First-principles data

WGeSi in Cmmm
functional: r²SCAN
E_form: -0.1 eV per atom

WPd₃Se₅ in R3
functional: optB86b-vdW
remark: doubtful: it includes the strain energy of another functional's geometry
E_form: 0.0 eV per atom

Sr₄SSe₃ in R3̄m
functional: rev-vdW-DF2
remark: doubtful: it includes the strain energy of another functional's geometry
E_form: -2.2 eV per atom

Pt₈MoCrV₂ in Fmmm
functional: r²SCAN
remark: not the ground state; doubtful
E_form: -0.5 eV per atom

Al₃InP₃As in R3m
functional: HSE06
remark: doubtful: it includes the strain energy of another functional's geometry
E_form: -0.6 eV per atom

GaScY in P4/nmm
functional: MACE-MPA-0 (machine-learned potential)
E_form: -0.5 eV per atom

In₄P₃Sb in R3m
functional: PET-OMat-S (machine-learned potential)
E_form: -0.2 eV per atom

In2S3 in I41md
functional: r²SCAN
E_form: -0.7 eV per atom
experiment: In2S3 (I41/amd): formation enthalpy -355.6 kJ/mol (298 K)

Sn₈PtCu in C222
functional: SevenNet-l3i5 (machine-learned potential)
E_form: -0.1 eV per atom

CdZnMg₂S₄ in I4̄
functional: PBEsol
E_form: -1.1 eV per atom

Ge₂LaNbO₆ in R3
functional: PBEsol
remark: doubtful: it includes the strain energy of another functional's geometry
E_form: -2.2 eV per atom

SnLi₂Cs₂O₄ in C2/m
functional: HSE06
remark: doubtful: it includes the strain energy of another functional's geometry
E_form: -1.6 eV per atom